vacant O site with 2 N occupying 2 adjacent O sites, near the amorphous SiO2/amorphous InGaZnO4 interface, distance from interface 1 into the amorphous InGaZnO4: 3.3 Å
functional: HSE06 hybrid DFT
remark: one site in one model; one charge is only metastable; the glass itself may hold the carrier; includes a wider rearrangement of the stack; this method missed its lab check
(+3/+2) charge transition level above the a-InGaZnO4 VBM: 2.93 eV